Simulation summary

substitutional N at the O site in amorphous InGaZnO4, charge -1, as a nitride ion, with N bonded to Ga at 1.92 Å, Zn at 1.97 Å, Ga at 2.03 Å, Zn at 2.05 Å by r2SCAN meta-GGA (remark: a learned potential made the glass) => highest harmonic wavenumber of the defect's atoms, with the host held 650 cm-1, Bader charge of that N -1.60 e
O2 interstitial in amorphous Ga-Zn oxide with a cation ratio of Ga:Zn = 1:2, charge -2, as a peroxide ion, with O bonded to Zn at 2.01 Å, Zn at 2.04 Å, and O bonded to Ga at 1.93 Å, Zn at 1.95 Å by r2SCAN meta-GGA (remark: a learned potential made the glass) => O-O bond length 1.481 Å, highest harmonic wavenumber of the defect's atoms, with the host held 852 cm-1, mean Bader charge of that O -0.71 e
parallel bilayer of InSe in AbbA AbbA stacking, compressed along the stacking direction at 0.5 GPa, stacking written bottom first, anions in caps by r2SCAN+rVV10 (remark: not checked against measurements) => energy (enthalpy) relative to AbbA BccB stacking 118.01 meV per unit cell, interlayer spacing between the facing atomic planes 3.753 Å
the gas-phase dissociative electron attachment e⁻ + YS → Y + S⁻ by B2GP-PLYP-D3(BJ)//ωB97X-D3(BJ) (remark: not checked against measurements; an atom's spin-orbit lowering may be too small) => thermochemical threshold energy at 0 K 3.42 eV
HF2⁻ attack on cluster-modeled low-k organosilicate (Si(OSiH3)2(CH3)-OSiH3) in water with Si-O bond rupture, 3 extra explicit H2O, [etchant] = 1 M, associative pathway by PBE0-D3(BJ)/SMD//B3LYP-D4 (remark: this method missed its lab check) => Gibbs energy barrier at 25 °C (largest rise from the reactants or any minimum reached first) 72.1 kJ/mol, log10 of the Eyring rate per bond in s⁻¹ (25 °C, 1 mol/L of etchant) 0.2
the reaction C2H2* → CHC* + H* on Cu(111) by r2SCAN+rVV10//rev-vdW-DF2 (remark: the same calculation in rev-vdW-DF2 missed its lab check) => activation barrier from the adsorbed reactant 1.70 eV, energy of the transition state relative to the gas-phase reactant -0.21 eV
Mo_6 cluster on 1L-MoSe2, best structure from the search, no reaction with the substrate by HSE06+D3(BJ)//r2SCAN+rVV10 (remark: the same calculation in r2SCAN+rVV10 missed its lab check; rests on an intact structure that is metastable against reacting with the surface) => binding energy per atom against isolated adatoms (positive if bound) 1.92 eV, binding energy per atom against free atoms (positive if bound) 3.17 eV, energy to split into adsorbed clusters of 4 and 2 atoms 4.02 eV
organosilicate glass (SiCOH) with one methyl group to three Si (modelled as Si30C10O55H30), reaction Si-O + H2O → Si-OH + H-O of one molecule with one Si-O bond, at one 1.63 Å bond picked for a low product, with the attacked Si bonded to 3 O and 1 C, and the leaving O to 2 Si at an angle of 151° to the bond by PBE0-D3(BJ) on r2SCAN+rVV10 geometries (remark: barely checked against measurements; the glass is a bond-switching model; probably about 0.2 eV too low, to judge by coupled cluster on molecules) => transition-state energy (relative to the free gas and the empty glass) 1.09 eV, activation barrier (from the molecule's lowest state beside the bond) 1.00 eV